Computed values

[r2SCAN] MgTi₄GaN₂ (space group P6̄m2, No. 187): average volume of magnesium atoms by Bader partitioning = 8.0 Å3, average volume of titanium atoms by Bader partitioning = 14.1 Å3, average volume of gallium atoms by Bader partitioning = 21.0 Å3, average volume of nitrogen atoms by Bader partitioning = 11.6 Å3
[r2SCAN+rVV10] NH4MgBr3 (space group P63): average volume of nitrogen atoms by Bader partitioning = 17.2 Å3, average volume of hydrogen atoms by Bader partitioning = 3.2 Å3, average volume of magnesium atoms by Bader partitioning = 5.8 Å3, average volume of bromine atoms by Bader partitioning = 39.4 Å3
[r2SCAN+rVV10] Hg2SnSiAs4 (space group I-4): average volume of mercury atoms by Bader partitioning = 27.4 Å3, average volume of tin atoms by Bader partitioning = 24.8 Å3, average volume of silicon atoms by Bader partitioning = 14.1 Å3, average volume of arsenic atoms by Bader partitioning = 28.3 Å3
[r2SCAN+rVV10] NaHf2Te4 (space group P2/m): average volume of sodium atoms by Bader partitioning = 9.7 Å3, average volume of hafnium atoms by Bader partitioning = 15.2 Å3, average volume of tellurium atoms by Bader partitioning = 43.0 Å3
[r2SCAN] Sc₂Mg (space group C2/m, No. 12): average volume of scandium atoms by Bader partitioning = 20.3 Å3, average volume of magnesium atoms by Bader partitioning = 23.7 Å3
[r2SCAN+U] FeBrO₂ (space group P2/c, No. 13): average volume of iron atoms by Bader partitioning = 8.4 Å3, average volume of bromine atoms by Bader partitioning = 20.8 Å3, average volume of oxygen atoms by Bader partitioning = 11.9 Å3
[r2SCAN] Zr₂Pd₂In (space group P4₂/mnm, No. 136): average volume of zirconium atoms by Bader partitioning = 14.6 Å3, average volume of palladium atoms by Bader partitioning = 21.9 Å3, average volume of indium atoms by Bader partitioning = 23.3 Å3
[r2SCAN+rVV10] C4H9Br2NO2 (space group P212121): average volume of carbon atoms by Bader partitioning = 7.5 Å3, average volume of hydrogen atoms by Bader partitioning = 5.2 Å3, average volume of oxygen atoms by Bader partitioning = 16.4 Å3, average volume of nitrogen atoms by Bader partitioning = 13.1 Å3, average volume of bromine atoms by Bader partitioning = 39.7 Å3
[r2SCAN+rVV10] CsLaZnSe₃ (space group Cmcm, No. 63): average volume of cesium atoms by Bader partitioning = 38.8 Å3, average volume of lanthanum atoms by Bader partitioning = 21.6 Å3, average volume of zinc atoms by Bader partitioning = 15.0 Å3, average volume of selenium atoms by Bader partitioning = 39.2 Å3
[r2SCAN] Ba12Cl5F19 (space group P-62m): average volume of barium atoms by Bader partitioning = 23.8 Å3, average volume of chlorine atoms by Bader partitioning = 31.4 Å3, average volume of fluorine atoms by Bader partitioning = 15.2 Å3
[r2SCAN] Nb₂ZnC (space group P6₃/mmc, No. 194): average volume of niobium atoms by Bader partitioning = 14.1 Å3, average volume of zinc atoms by Bader partitioning = 18.8 Å3, average volume of carbon atoms by Bader partitioning = 11.2 Å3
[r2SCAN+U] TmMnO₃ (space group Pnma, No. 62): average volume of thulium atoms by Bader partitioning = 11.8 Å3, average volume of manganese atoms by Bader partitioning = 7.6 Å3, average volume of oxygen atoms by Bader partitioning = 11.9 Å3